Simulation summary

bulk BP (F-43m) in which 1.56% of the boron sites are occupied by carbon (impurity density 6.7×10²⁰ cm⁻³), periodic array of neutral dopants, at the undoped r2SCAN lattice, no spin-orbit coupling by TASK on r2SCAN geometries (remark: the same calculation in HSE06 missed its lab check; the Fermi level is uncertain) => Fermi level above the valence band edge 1.558 eV
fluorinated (001) surface of monoclinic HfO$_{2}$ with a bridging F coverage of 7.6 nm⁻², surface O atom (bonded to 2 Hf, and to B of the adsorbate; 0.2 Å below the adsorbate-free surface's top heavy atom) beside reacted B2H6 (rearranged), coverage 0.95 per nm² by r2SCAN on r2SCAN+rVV10 geometries (remark: one of several forms of this termination; the surface is metastable, as it has a lower form; other products may be lower) => Bader charge of O (ground state) -1.39 e, Bader charge of O (with the core hole, counting its charge) -0.84 e
amorphous 5:1:3 indium-gallium-zinc oxide, O atom (neighbours Zn at 1.97 Å (which has 4 O), Zn at 2.10 Å (5 O), In at 2.10 Å (6 O), In at 2.15 Å (5 O)), defect-free, quenched sample 6 by LAK ΔSCF on r2SCAN geometries (remark: not checked against measurements; a learned potential made the glass) => core-level O 1s binding-energy shift (relative to its element's mean in the defect-free film) -0.07 eV
β-Si3N4 in P63/m, Ag on Si's site, charge +1, spin 2, about Cs symmetry, nucleus: Si with 4 N at 1.71 to 1.76 Å, 1.76 Å from the atom with the most spin, the lower in axial coupling's size of 2 such by PBEsol on HSE06 geometries (remark: the ground state is unsure) => net spin on the atom (in its Voronoi cell) 0.010 electrons
amorphous Ga-Zn oxide (Ga:Zn = 1:1), O atom (bonded to 1 Ga and 2 Zn at 1.84 to 1.92 Å), defect-free, quenched sample 6 by r2SCAN with semicore states (remark: such values missed their lab check; a learned potential made the glass) => quadrupole coupling C_Q of ¹⁷O 5.03 MHz
tetragonal ZrAl$_{3}$ in I4/mmm, H–vacancy defect pair ($\mathrm{H_{i}}$–$\mathrm{v_{Zr}}$), D023 structure by PBEsol + defect scattering theory (remark: not checked against measurements) => residual resistivity in the dilute limit (averaged over directions) 39.5 μΩ cm per at.%
(10$\bar{1}$0)-oriented AlN surface, otherwise free of adsorbates, reaction GaCl2* → GaCl* + Cl* (decomposition of an adsorbed fragment; the group's Cl moves to a surface Al atom that is three or more bonds from its site, and its Ga atom bonds to a surface N atom that is two bonds from its site) at two bonded surface atoms (Al-H and N-GaCl2), 1.23 nm² cell by r2SCAN+rVV10 (remark: the surface rearranged as it relaxed) => length of the new Cl-Al bond in the product 2.53 Å, length of the new Ga-N bond in the product 1.99 Å
silicon nitride Si-N scission by OH⁻ with N(CH$_{3}$)$_{4}$⁺ (aqueous, cluster model Si(NH$_{2}$)$_{2}$(OH)-N(SiH$_{3}$)$_{2}$), 3 further explicit waters, etchant at 1 mol/L, its parts already together, associative path by LC-ωPBE-D3(BJ)/SMD//B3LYP-D4 (remark: this method missed its lab check; the change with temperature is unreliable; ωB97M-V's Si-N barriers are far below those from measured etch rates) => log10 of the Eyring rate per bond in s⁻¹ (80 °C, 1 mol/L of preassociated etchant) 2.2
gaseous c-C4F8O, name: octafluorotetrahydrofuran by binary-encounter-Bethe (BEB) theory on G0W0 levels//ωB97X-D3(BJ) (remark: not checked against measurements) => electron-impact ionization rate coefficient (Maxwellian electrons, kT = 2 eV) 3e-17 m³/s, electron-impact ionization rate coefficient (Maxwellian electrons, kT = 3 eV) 5.3e-16 m³/s, electron-impact ionization rate coefficient (Maxwellian electrons, kT = 5 eV) 6.6e-15 m³/s, electron-impact ionization rate coefficient (Maxwellian electrons, kT = 10 eV) 5.8e-14 m³/s
Mn at the grain boundary of a Σ3 (110) twist bicrystal of bcc Mo, substituting for Mo, 4.75 solute atoms per nm² by r2SCAN + Landauer transport (remark: this method missed its lab check on pure metals' clean boundaries; the functionals differ widely on the added resistance; what a magnetic solute adds depends strongly on the functional; may not be converged) => specific resistance added to the clean boundary's 0.213 fΩ m², specific resistance 0.973 fΩ m², mean electron reflection probability 53.0 %, Landauer conductance per area 0.5445 ×10¹⁵ S/m²
Si(001)-2×1 with adsorbed H on all spectator sites, band of the rock of SiH2 bonded to Cl and Si (mixed with the motion of the slab's own bonds; one mode per cell) at the reacting site after the step SiH2Cl2(g) → SiH2Cl* + Cl* (at the two atoms of one dimer (bare Si and bare Si)), 2.4 nm² cell by r2SCAN+rVV10 (remark: not checked against measurements; the product may have lower forms) => infrared intensity (per cell, field normal to the surface) 0.6 km/mol
bare Ta(110), reaction WCl5 → WCl4* + Cl* (dissociative adsorption), 1.23 nm² cell by RPBE//r2SCAN+rVV10 (remark: not checked against measurements; other bonds change too) => reaction energy (from the separated reactants to the product) -6.66 eV
entrance-channel complex of the gas-phase abstraction reaction Zr(N(CH$_{3}$)$_{2}$)4 + H -> Zr(CH$_{3}$NCH$_{2}$)(N(CH$_{3}$)$_{2}$)3 + H$_{2}$, doublet by ωB97X-D3(BJ) => net spin population on the first reactant's atoms 0.76
monoclinic ZrO$_{2}$ in P2$_{1}$/c, Nb–Sc defect pair ($\mathrm{Nb_{Zr}}$–$\mathrm{Sc_{Zr}}$), charge 0 by r²SCAN => Bader charge of O (one atom 0.6 Å from the defect's centre) -1.19 e, Bader charge of O (one atom 2.3 Å from the defect's centre) -1.26 e, Bader charge of O (one atom 2.4 Å from the defect's centre) -1.35 e, Bader charge of O (one atom 2.5 Å from the defect's centre) -1.24 e, Bader charge of O (one atom 2.8 Å from the defect's centre) -1.29 e, Bader charge of O (one atom 2.9 Å from the defect's centre, the lower in value of 2 sorts there) -1.35 e
aqueous Si-N acid hydrolysis of Si(OH)$_{3}$-NHSiH$_{3}$ (SiN cluster model) with H$_{3}$O⁺, 4 further explicit waters, etchant at 1 mol/L, associative path by ωB97M-V/SMD//B3LYP-D4 (remark: this method missed its lab check) => Gibbs energy of the reactant complex relative to the separated reactants (25 °C) 18.0 kJ/mol, Gibbs energy of the first transition state relative to the separated reactants (Si-O forms, 25 °C) 31.3 kJ/mol, Gibbs energy of the first intermediate relative to the separated reactants (adduct, 25 °C) 9.8 kJ/mol, Gibbs energy of the second intermediate relative to the separated reactants (adduct, 25 °C) 29.5 kJ/mol, Gibbs energy of the third transition state relative to the separated reactants (Si-N breaks, 25 °C) 33.5 kJ/mol, Gibbs energy of the product complex relative to the separated reactants (25 °C) -35.2 kJ/mol
In-Zn-O in the amorphous phase (In:Zn at. ratio 5:1), In atom (bonded to 5 O; 3.22 Å from the defect) at interstitial H (charge -1; as a hydroxyl; nearest metals Zn at 2.6 Å, In at 2.6 Å, In at 2.7 Å, In at 2.8 Å and In at 2.8 Å) by r²SCAN (remark: not checked against measurements; a learned potential made the glass; it may ionize in a larger cell; metals trap two of the electrons, and in HSE06 such forms are almost never as stable as charge +1; includes a lasting rearrangement of the glass; without the cell's charged background, about 0.2 eV higher per unit of positive charge; with the core hole its sign may differ) => initial-state In 1s binding-energy shift (relative to its element's mean in the defect-free film) 0.04 eV, initial-state In 1s binding-energy shift (relative to the same atom without the defect) -0.03 eV
O-vacancy defect close to the Al$_{2}$O$_{3}$-on-In$_{0.5}$Ga$_{0.5}$As(001) interface (In$_{0.5}$Ga$_{0.5}$As termination: As), 5.2 Å into the amorphous Al2O3 from interface 2, the lower As-terminated (001) face of In0.5Ga0.5As against Al2O3, at a site bonded to 3 Al by HSE (remark: one site in one model) => net spin moment (charge state 0) 0.00 μB, shortest distance across the vacancy, Al-Al (charge state 0) 2.53 Å
Be-doped BAs (F-43m, 3.12% of B sites substituted, 1.1×10²¹ cm⁻³), periodic array of neutral dopants, at the undoped r2SCAN lattice, no spin-orbit coupling by TASK on r2SCAN geometries (remark: the same calculation in HSE06 missed its lab check) => optical effective mass of the holes 0.316 m_e, unscreened plasma energy 2.23 eV
Ga-Zn-O in the amorphous phase (Ga:Zn at. ratio 2:1), O atom (bonded to 1 Ga and 3 Zn; 2.85 Å from the defect) at an O vacancy holding two H (charge +2; as one H on metal and a hydroxyl; the missing O was bonded to 2 Ga and 2 Zn; nearest metals Ga at 1.9 Å, Zn at 1.9 Å, Ga at 2.4 Å, Zn at 2.5 Å and Zn at 3.3 Å) by LAK on r2SCAN geometries (remark: such values missed their lab check; a learned potential made the glass) => quadrupole coupling C_Q of ¹⁷O 1.50 MHz
amorphous In-Ga-Zn oxide (In:Ga:Zn = 3:1:1), O atom (bonded to 3 In at 2.05 to 2.22 Å), defect-free, quenched sample 7 by r2SCAN with semicore states (remark: such values missed their lab check; a learned potential made the glass) => quadrupole coupling C_Q of ¹⁷O 6.08 MHz
tetragonal AlTiN$_{2}$ in I4$_{1}$/amd, diffusion of N-site Pd via N vacancies, an ordered alloy by PBEsol on r2SCAN geometries (remark: not checked against measurements; activation energies built on it missed their lab check) => migration barrier (within the (001) plane) 3.52 eV, upper bound on the migration barrier (in all three dimensions) 3.77 eV, top of the highest hop in which the guest moves (above the lowest guest-vacancy pair) 1.32 eV
MoC in P-6m2, (10-10) surface, WC-type structure, 17.7 Å slab, relaxed in the 1×1 cell, cut between atomic planes 1.68 Å apart, with C outermost on one side and Mo on the other, on the side cut with C outermost, for the C atom 2.30 Å below the outermost atom by r²SCAN => outward displacement from the bulk site -0.02 Å, lateral displacement from the bulk site 0.00 Å, Bader charge -1.28 e, shortest C-Mo distance 2.186 Å
La_W substitutional defect in amorphous W$_{36}$Si$_{14}$N$_{50}$, mean over sites by RPBE on r2SCAN geometries (remark: not checked against measurements; a learned potential made the glass) => substitution energy (against bulk La and bulk W) -0.87 eV
ruthenium diffusion along the CSL heterointerface of Cu(111) and N-terminated TaN(0001) in the WC structure, matched at 4:3 surface cells, rotated by 30°, TaN strained by -0.6% and -0.6% by RPBE (remark: the same calculation in r2SCAN missed its lab check; an idealized interface) => migration barrier of the pair of substitutional Ru and a vacancy on Cu sites (along [-101]) 1.08 eV, migration barrier of the pair of substitutional Ru and a vacancy on Cu sites (along [1-21]) 1.08 eV